First-principles data

ordered TiSTe0.25Se0.75 in P3m1, no. 156, two-dimensional (2D) nanosheet, 1-layer by r2SCAN+D3(BJ)-ATM+SOC → electronic DOS in a window of about ±0.2 eV centered on the Fermi energy 0.230 states/eV per atom
manganese iridium silicide (MnIrSi) in Pnma, no. 62 by DFT (LDA) → electronic DOS in a window of about ±0.4 eV centered on the Fermi energy 0.715 states/eV per atom, near-E_F spin polarization -18.94 %, maximum spin magnetic moment on a single atom 2.800 μ_B; vs measured: ordered moment = 3.8 μB (for Mn, non-collinear cycloidal magnetic structure, neutron scattering)
ordered ZnIn1.5Ga0.5Te4 in C2, no. 5 by DFT-PBEsol → E_f -0.3 eV per atom
ordered SnSe0.25S0.75 in Pm, no. 6, two-dimensional (2D) nanosheet, 1-layer by DFT-r2SCAN → orientationally averaged effective hole mass (harmonic average) 0.230 m_e
ordered In0.5Ga0.5AlO3 in Cm, no. 8, neutral V_{Al} defect (6-fold site), 30-site supercell by DFT (LDA) → total spin moment m_s of the cell 3 μ_B, maximum spin magnetic moment on a single atom 0.385 μ_B
rutile-type tungsten dioxide by DFT-PBE → lattice constant a 5.007 Å, c 2.708 Å, calculated density 10.56 g cm⁻³, nearest-neighbor distance averaged over all atoms 1.985 Å, closest atom–atom distance 1.985 Å; vs measured: WO2 (monoclinic, P21/c): density = 10.82 g/cm³ (X-ray density)
(110) cubic lanthanum oxyfluoride surface in F-43m, no. 216, film 4.1 angstroms in thickness by HSE06@PBE → theoretical smallest direct gap 5.730 eV
YP (yttrium phosphide) in Fm-3m, no. 225, (001) surface plane, film 5.6 angstroms in thickness by PET-OMat-S (machine-learned potential) → surface energy γ 0.7 J/m^2
LiPF6 (lithium hexafluorophosphate) in R-3, no. 148, As_{P} defect, biaxially strained by +3% in the ordered crystal's own (0001) plane, 1 out of 4 by DFT-PBE → lattice constant a 5.219 Å, c 12.77 Å, average of the 6 shortest interatomic distances from the doping site 1.770 Å, relative change in volume per atom 1.293 %
hafnium titanium carbide (Hf2TiC3) in I4/mmm, no. 139, neutral H_{i} defect, 30-site supercell by DFT-PBEsol → largest displacement of a host atom 0.124 Å
BeF2 (beryllium fluoride) in P6222, no. 180 by PBE+D3(BJ) (remark: doubtful) → orientationally averaged effective hole mass (harmonic average) 5.008 m_e
YLuSc2O6 in R3 by DFT-PBEsol (remark: doubtful) → orientationally averaged effective hole mass (harmonic average) 1.903 m_e